Computed values

At the r²SCAN+U level, the (10-1) surface of Nb9WO25 (C2) (ending in half a plane of O over NbO) shows an outward relaxation of surface O atoms relative to the slab center of -0.21 angstrom.
According to r²SCAN, a Na2Pr4O2Cl9(001) slab (P21/m) (top layer Cl, then 2 Na) has an outward relaxation of surface Cl atoms relative to the slab center of -0.01 angstrom.
According to r²SCAN+rVV10, a K2PtBr4(111) slab (P4/mmm) (top layer Br, then K2PtBr2) has an outward relaxation of surface Br atoms relative to the slab center of 0.00 angstrom.
According to r²SCAN+rVV10, the (012) surface of C8H4ClN2OTl (P21/c) (ending in H over TlH2 and C) has an outward relaxation of surface H atoms relative to the slab center of 0.01 angstrom.
According to r²SCAN, a SrPdSi(100) slab (P213) (top layer Si, then Sr) has an outward relaxation of surface Si atoms relative to the slab center of -0.07 angstrom.
At the r²SCAN level, the (10-10) surface of YPt2Sn (P63/mmc) (ending in half a plane of Sn over YPt2) shows an outward relaxation of surface Sn atoms relative to the slab center of 0.04 angstrom.
At the r²SCAN+rVV10 level, a GeAs4Se7(10-14) slab (P-3m1) (top layer Se, then Se and GeAs4Se3) shows an outward relaxation of surface Se atoms relative to the slab center of -0.13 angstrom.
According to r²SCAN+rVV10, a Bi2S3(0001) slab (R-3m) (top layer S, then Bi) has an outward relaxation of surface S atoms relative to the slab center of 0.00 angstrom.
According to r²SCAN, a ZrSi2O6(110) slab (C2/c) (top layer O, then ZrO) has an outward relaxation of surface O atoms relative to the slab center of 0.15 angstrom.
According to r²SCAN, an UPb(101) slab (I41/amd) (top layer Pb, then U) has an outward relaxation of surface Pb atoms relative to the slab center of -0.23 angstrom.
According to r²SCAN, the (110) surface of Nb3Al2N (P4132) (ending in 2 Nb over 2 Al) has an outward relaxation of surface Nb atoms relative to the slab center of -0.20 angstrom.
According to r²SCAN, an Y5Ga3(100) slab (P4/ncc) (top layer Y, then Y and Ga) has an outward relaxation of surface Y atoms relative to the slab center of -0.33 angstrom.
At the r²SCAN level, a GdNiIn2(001) slab (Cmcm) (top layer In, then GdNi) shows an outward relaxation of surface In atoms relative to the slab center of -0.06 angstrom.
At the r²SCAN level, a LaPS(001) slab (Pnma) (top layer S, then S and La) shows an outward relaxation of surface S atoms relative to the slab center of 0.01 angstrom.
According to r²SCAN, the (100) surface of UAsP (P4/nmm) (ending in UAsP over UAsP) has an outward relaxation of surface As atoms relative to the slab center of -0.02 angstrom, an outward relaxation of surface P atoms relative to the slab center of -0.03 angstrom and an outward relaxation of surface U atoms relative to the slab center of -0.24 angstrom.
At the r²SCAN+rVV10 level, a cotunnite-type PbBr2(101) slab (top layer Br, then Pb) shows an outward relaxation of surface Br atoms relative to the slab center of 0.04 angstrom.
At the r²SCAN level, a 6H-perovskite Ba3CaSb2O9(010) slab (top layer Ba2O2 (out of Ba2Sb2O2), then 2 O, 2 Sb (out of Ba2Sb2O2) and 4 O) shows an outward relaxation of surface O atoms relative to the slab center of 0.03 angstrom and an outward relaxation of surface Ba atoms relative to the slab center of -0.24 angstrom.
According to r²SCAN, a hexagonal Laves phase TaCr2(10-11) slab (top layer a half-occupied layer of Cr, then 2 Cr) has an outward relaxation of surface Cr atoms relative to the slab center of -0.39 angstrom.
According to r²SCAN, a CaAg2(011) slab (Imma) (top layer Ag, then CaAg) has an outward relaxation of surface Ag atoms relative to the slab center of -0.22 angstrom.
At the r²SCAN+rVV10 level, the (0001) surface of MoSeS (P-3m1) (ending in S over Mo) shows an outward relaxation of surface S atoms relative to the slab center of 0.00 angstrom.
According to r²SCAN, a Zr3Ga2(201) slab (P4/mbm) (top layer Ga, then Zr) has an outward relaxation of surface Ga atoms relative to the slab center of 0.04 angstrom.
According to r²SCAN, a LiGaCl4(100) slab (P21/c) (top layer Cl, then GaCl) has an outward relaxation of surface Cl atoms relative to the slab center of -0.03 angstrom.
According to r²SCAN, a Ba9In4(110) slab (I4/m) (top layer a half-occupied layer of Ba, then Ba and In) has an outward relaxation of surface Ba atoms relative to the slab center of -0.15 angstrom.
At the r²SCAN level, the (100) surface of Heusler Pd2MnGe (Fm-3m) (ending in half a plane of Pd over MnGe) shows an outward relaxation of surface Pd atoms relative to the slab center of -0.27 angstrom.
According to r²SCAN, the (010) surface of YPdAu2 (Pmmn) (ending in half a plane of Au over YPd) has an outward relaxation of surface Au atoms relative to the slab center of -0.11 angstrom.
At the r²SCAN level, the (110) surface of NiHg4 (Im-3m) (ending in half a plane of Hg over NiHg2) shows an outward relaxation of surface Hg atoms relative to the slab center of 0.28 angstrom.
According to r²SCAN, an Er3CuSnS7(10-10) slab (P63) (top layer S, then S and Er) has an outward relaxation of surface S atoms relative to the slab center of -0.21 angstrom.
According to r²SCAN, a Ta10W(40-3) slab (C2/m) (top layer Ta10W, then Ta10W) has an outward relaxation of surface Ta atoms relative to the slab center of -0.09 angstrom and an outward relaxation of surface W atoms relative to the slab center of -0.20 angstrom.
According to r²SCAN, a LaMg2Ni2(001) slab (C2/m) (top layer Mg, then Ni) has an outward relaxation of surface Mg atoms relative to the slab center of -0.08 angstrom.
At the r²SCAN level, a (010) slab of TiO(SO4) (C2/c) (top layer 2 O, then 2 O and Ti) shows an outward relaxation of surface O atoms relative to the slab center of 0.13 angstrom.
According to r²SCAN+rVV10, the (010) surface of γ-SeO2 (Pmc21) (ending in half a plane of O over Se (out of SeO), O (out of SeO), O, half a plane of O and Se) has an outward relaxation of surface O atoms relative to the slab center of 0.17 angstrom.
At the r²SCAN level, a 4H-BaRhO3(10-10) slab (top layer a half-occupied layer of Ba2O2, then 2 O) shows an outward relaxation of surface O atoms relative to the slab center of -0.19 angstrom and an outward relaxation of surface Ba atoms relative to the slab center of -0.26 angstrom.